DFT results

formula & symmetry & system & method & E$_{vac}$ − E$_{VBM}$ [eV] \\
\hline
InGa$_{2}$AlP$_{4}$ & P3m1, #156 & (11-20)-oriented surface, 5.9-Å-thick slab & DFT (r2SCAN) & 5.86 \\